Crystal  Space group  System  Theory  Remark  log10(D_defect,a / cm² s⁻¹) at 300 °C
Al6Re  Cmcm  interstitial Re  RPBE + transition-state theory with r2SCAN vibrations  the same calculation in r2SCAN missed its lab check on diffusion in compounds; a lower path may exist  -13.6